Simulation summary

cubic dysprosium oxide (#206), arsenic incorporated on the oxygen sublattice (AsO)
functional: HSE06
remark: a charge may not be stable; an unsure finite-size correction; the carriers may be the host's own; the host's gap may be too narrow; not checked against measurements; 4f levels left out
transition level above valence band (+7/+5): 0.20 eV
transition level below conduction band (+7/+5): 5.26 eV

argutite (germanium dioxide), mercury incorporated on the germanium sublattice (HgGe), minimum-energy configuration at every charge state
functional: HSE06
remark: not checked against measurements
transition level above valence band (0/-1): 1.66 eV
pressure coefficient of the transition level's height above the valence band (0/-1): 32 meV/GPa
pressure coefficient of the transition level's depth below the conduction band (0/-1): 21 meV/GPa